Simulation summary

Calculations on migration of the Mo_Au–V_Au pair in Au (gold) (path: the lowest for long-range travel) with GGA-PBEsol yield an activation energy for migration of 1.56 eV.
With r²SCAN-D4/SMD//B3LYP-D4, we obtain for the aqueous cleavage of the Si-O bond of SiF-O at a corner of the cage Si4O6, whose other corners bear H (a cluster model of SiO2) by water (helped by H3PO4) (3 extra explicit H2O, [etchant] = 1 M, associative alternative to the lowest pathway found) (remark: this method missed its lab check) a ΔG‡(25 °C, largest rise from reactants or any earlier minimum) of 35.0 kJ/mol.
With HSE, we obtain for a substitutional Se impurity at the O site in bixbyite indium oxide (space group Ia3̄) (charge +1, spin 1/2, about C1 symmetry, nucleus: Se with 1 O at 2.36 Å and 4 In at 2.42 to 2.90 Å, part of the defect and with the most spin) (remark: this charge is never the stable one; the isotropic part lacks core polarization; in a test radical the isotropic part was over 25% off the all-electron value) a smallest-magnitude principal Se-77 HFCC of 163 MHz, a principal Se-77 HFCC of intermediate magnitude of 165 MHz and a principal ⁷⁷Se hyperfine coupling constant (largest in magnitude) of 835 MHz.
Calculations on Ni(Me-amd) adsorbed on Si-terminated NiSi2(111) precovered with 5.2 Cl per nm² (1.15 nm² cell, Me-amd: N,N'-dimethylacetamidinate) with rev-vdW-DF2 yield a nearest surface Si distance from adsorbate Ni of 2.21 Å, a shortest bond between an Ni atom of the adsorbate and an Ni atom of the surface of 2.58 Å, a nearest surface Si distance from adsorbate N of 1.81 Å, a d_Ni–N of the adsorbed species of 1.92 Å, a longest C–N bond in the adsorbed species of 1.47 Å and a C-C bond length of the adsorbed species of 1.50 Å.
Calculations on a C atom (in C2H5O; bonded to 2 H, O and C) of the adsorbed product of the step OH* + EtOH → OEt* + H2O on rutile SnO₂(110) hydroxylated to 4.7 terminal OH and 4.7 bridging OH per nm² (adsorbed at a surface density of 0.78 × 10¹⁴ per cm²) with PBEsol ΔSCF on r²SCAN+rVV10 geometries (remark: not checked against measurements; the product may have lower forms) yield a C 1s core-electron binding-energy shift referenced to the C with 2 H, O and C neighbours in gas-phase EtOH of -1.46 eV.
With HSE06 ΔSCF on r²SCAN+rVV10 geometries, we obtain for a Sn atom (in C6H18N3Sn; bonded to 3 N, and to 2 O of the surface) of the adsorbed product of the step Sn(NMe2)4 → Sn(NMe2)3* + NMe2* on bare wurtzite ZnO(10-10) (coverage 0.75 per nm²) (remark: not checked against measurements; the product may have lower forms) a Sn 3d5/2 XPS shift relative to Sn bonded to 4 N in tetrakis(dimethylamido)tin vapor of 0.73 eV.
With G0W0@ωB97X-D3(BJ)//ωB97X-D3(BJ), we obtain for gaseous BCl2(NEt2) (name: dichloro(diethylamino)borane) (remark: not checked against measurements) a binding energy of occupied level 16, counted from the highest, with levels of like energy grouped of 20.4 eV, a binding energy of occupied level 17, counted from the highest, with levels of like energy grouped of 21.2 eV, a binding energy of occupied level 18, counted from the highest, with levels of like energy grouped of 23.6 eV, a binding energy of occupied level 19, counted from the highest, with levels of like energy grouped of 24.7 eV, a binding energy of occupied level 20, counted from the highest, with levels of like energy grouped of 25.0 eV and a binding energy of occupied level 21, counted from the highest, with levels of like energy grouped of 25.7 eV.
Calculations on one impact of a neutral 25 eV Br atom on adsorbate-free buckled-dimer Si(100)-p(2×2) surface (impacting along the normal, in-plane distances 1.79 Å from the uppermost Si and 0.84 Å from an Si 1.4 Å below the top, at 0 K, when the force on the projectile peaks) with PBEsol on r²SCAN geometries (remark: not checked against measurements; one trajectory, not a mean) yield an E_pot − E_pot(slab at rest, projectile at ∞) of 1.06 eV.
With PBEsol ΔSCF on r²SCAN+rVV10 geometries, we obtain for a surface O atom (bonded to H and Al, and to Al of the adsorbate; donating an H bond to O; level with the adsorbate-free surface's top heavy atom) beside intact adsorbed AlMe3 on AlN(101̄0) with one OH on each surface Al atom and one H on each surface N atom (adsorbed at a surface density of 1.08 × 10¹⁴ per cm²) (remark: its lab check passed, but had no case like this; the surface is metastable, as it has a lower form) an O 1s binding energy (referenced to the vacuum level of the adsorbate-free surface, calibrated to one measured line) of 536.84 eV.
Calculations on H interstitial in amorphous In-W-Zn-O (In:W:Zn = 3:1:2) (independent structural model 6 with 155 atoms) with HSE06 (relaxed in HSE06) + transition-state theory with r²SCAN prefactors (remark: a learned potential made the glass; the activation energy is too high, to judge by measurements on In-Ga-Zn oxides) yield an Ea of defect diffusion in charge state +1, 100–400 °C of 1.16 eV and a log10 of the Arrhenius prefactor of the diffusivity in cm²/s for charge +1 between 100 and 400 °C of -1.4.
Calculations on an O atom (bonded to 1 Ga and 2 Zn; 3.75 Å from the defect) at interstitial H (charge +1; as a hydroxyl; nearest metals Ga at 2.4 Å, Zn at 2.6 Å, Ga at 2.7 Å, Ga at 2.9 Å and Zn at 3.0 Å) in amorphous In-Ga-Zn-O (In:Ga:Zn = 1:3:2) with r²SCAN (remark: not checked against measurements; a learned potential made the glass; without the cell's charged background, about 0.2 eV higher per unit of positive charge; with the core hole its sign may differ) yield an O 1s BE shift (initial state only) vs. mean O BE of the defect-free film of -0.23 eV and an initial-state O 1s core-level binding energy shift relative to the same atom in the defect-free structure of 0.03 eV.
With rev-vdW-DF2//r²SCAN+rVV10, we obtain for the reaction GeH3SiH3(g) + H* → SiH3* + GeH4(g) (exchange with a surface group; the two bonds swap partners) at a surface Ge atom on H-terminated Ge(111) (lateral cell area of 1.25 nm²) (remark: not checked against measurements) an activation barrier relative to the adsorbed state of 1.94 eV, a saddle-point energy relative to the separated reactants of 1.73 eV, a barrier for the back reaction of the adsorbed products of 2.17 eV and an overall kinetic barrier for reaction and desorption (largest cumulative climb between any state and a later one) of 1.94 eV.